DFT results

Au1 Ga8 Zn2 (C2/m, No. 12) by r²SCAN => unscreened plasma energy of the conduction electrons 5.70 eV, smallest eigenvalue of the unscreened plasma frequency tensor 4.82 eV, ħω of the lowest plasmon 13.41 eV, plasmonic figure of merit −ε′/ε″ at 633 nm 0.71, opaque-surface solar absorptance α_sol 24 %, daylight transmission at 10 nm thickness 12 %
Ag8 Ga2 In1 (C2/m, No. 12) by r²SCAN (remark: metallic, and in good metals electrons carry most of the heat) => bulk-to-shear modulus ratio 4.26, speed of sound (longitudinal) 3.58 km s⁻¹, sound velocity vT (shear mode) 1.51 km s⁻¹, average acoustic velocity 1.71 km s⁻¹, Debye temperature TD 197 K, κ_min 0.55 W/(m·K)
Ba3GaAlGe2 (Imm2) by r²SCAN => interband part of Im ε(ω) at a photon energy of 0.5 eV 5.5, interband part of Im ε(ω) at a photon energy of 0.75 eV 7.7, interband part of Im ε(ω) at a photon energy of 1 eV 11, interband part of Im ε(ω) at a photon energy of 1.25 eV 12, interband part of Im ε(ω) at a photon energy of 1.5 eV 12, interband part of Im ε(ω) at a photon energy of 2 eV 14
C6 Mn2 Tb3 (P6_3/m, No. 176) by r²SCAN => bulk modulus B0 142 GPa
Ag9 Sr1 Zn2 (I4_1/amd, No. 141) by r²SCAN => mean Bader charge on strontium atoms 1.46 e, mean Bader charge on silver atoms -0.22 e, mean Bader charge on zinc atoms 0.25 e
Al2 Ba1 Ge1 Si1 (P3m1, No. 156) by r²SCAN => average volume per atom 25 Å3/atom
K3Sm3ThSe8 (R-3m) by r2SCAN+rVV10 => average volume per atom 32 Å3/atom
ZnGe(SO4)3 (R3c) by r²SCAN => energy above the convex hull 3 meV/atom, cohesive energy Ec 4.29 eV/atom, density 3.33 g/cm3
Au1 Ca1 Si2 (P2_1/m, No. 11) by r²SCAN => stiffness coefficient c44 45.0 GPa, stiffness coefficient c55 42.0 GPa, stiffness coefficient c66 46.4 GPa, stiffness coefficient c15 -9.4 GPa, stiffness coefficient c25 8.8 GPa, stiffness coefficient c35 -11.0 GPa
C16H20MnN6O8 (P-1, No. 2) by r2SCAN+rVV10 => saturation magnetization 0.13 T
Fe1 Pa2 Th1 (Cmcm, No. 63) by r²SCAN => optical reflectivity R at 450 nm 66 %, optical reflectivity R at 550 nm 66 %, optical reflectivity R at 633 nm 67 %, optical reflectivity R at 650 nm 67 %
F1 Fe1 Li7 O5 (P1, No. 1) by r2SCAN+U => conduction-band density-of-states effective mass 8.7 m0, CB effective density of states at room temperature 6.5e+20 per cm³, energy offset of the next same-spin conduction band 1.79 eV, E_CBM(opposite spin) − E_CBM 0.01 eV, hole eff. mass 7.3 m0, mh* (DOS) 5.2 m0